Simulation summary

h-boron nitride, C–vacancy complex (C_{B}–Va_{N}), at the measured lattice, charge +1, spin 1/2, about C2v symmetry, nucleus: N with 1 C at 1.32 Å and 2 B at 1.48 to 1.50 Å, 1.32 Å from the atom with the most spin, mean of 2 alike by HSE -> l = 1 component of the spin population in the atom's PAW sphere 0.009 electrons
cubic boron monoarsenide, In on the B site (In_{B}), charge-neutral by HSE06 (partly with r²SCAN force constants) + T-matrix (remark: not checked against measurements; from a small supercell, whose images affect the defect strongly) -> lowest resonance frequency in phonon scattering from the phase shifts, including broad resonances 2.9 THz
non-crystalline In-Ga oxide of metal composition In:Ga = 1:1, O atom (bonded to 4 In at 2.11 to 2.35 Å), melt-quench model no. 7, without defects by HSE06 on r²SCAN geometries (remark: such values missed their lab check; a learned potential made the glass) -> oxygen-17 quadrupolar coupling C_Q 1.60 MHz
hexagonal TaSi2 (tantalum disilicide) (space group #180), free-standing (10-10) slab, 1.61 nm thick,, atomic layers: 23, termination: Si on both faces, as-cut spacing to next Si layer: 0.66 Å, temperature: 300 K, transport direction: [1-210] by r²SCAN (remark: not checked against measurements) -> ballistic conductance per unit width G/W 5.03 G₀/nm, area-normalized ballistic conductance 0.242 ×10¹⁵ S/m², ratio of ballistic conductance per cross-sectional area to that of the bulk 0.649, CRTA conductivity divided by the bulk value at identical τ 0.398
cubic Si (elemental silicon) (space group #227), Ga on an interstitial site at the Shockley partial with a 30° angle between Burgers vector and dislocation line, Burgers vector 1/6⟨112⟩, line along ⟨110⟩, glide plane (111), core structure: glide set, with its core atoms paired along the line, one defect per 15.4 Å of line by dielectric-dependent r²SCAN hybrid on r²SCAN geometries (remark: the same calculation in r2SCAN missed its lab check) -> segregation energy to the dislocation for charge state +1, sign chosen so that positive means attraction 1.48 eV
Si_Al point defect close to the interface of amorphous Al2O3 on amorphous SiO2, site in the amorphous Al2O3 film, 4.9 Å off interface 2, CN = 5 (O) by r²SCAN (remark: one site in one model; a metastable level in HSE06; the glass itself may hold the carrier; includes a wider rearrangement of the stack; not converged with the cell's size; the same calculation in HSE06 missed its lab check) -> thermodynamic charge-state transition energy (0/-1) measured from the valence band top of amorphous Al2O3 3.69 eV
dissociation of adsorbed SiHCl3 into adsorbed SiCl3 and adsorbed H on Si-terminated MnP-type RhSi(011) (axes b < a < c) precovered with 12.6 Si atoms/nm², lateral cell area: 1.58 nm² by rev-vdW-DF2 (remark: this method missed its lab check on clean surfaces' barriers; the search may have missed a lower arrangement of the layer; it binds differently on the clean surface) -> transition-state destabilisation relative to the clean surface, both energies referenced to the gas (positive = less stable) 0.37 eV
GaN (gallium mononitride), Ca–Si complex (Ca_{Ga}–Si_{Ga}), charge +1, spin 1/2, about C1 symmetry, nucleus: Ga with 4 N at 1.92 to 1.98 Å, 1.98 Å from the atom with the most spin by r²SCAN on HSE06 geometries -> e²qQ/h for ⁶⁹Ga 21.5 MHz, Voronoi spin population of the atom -0.006 electrons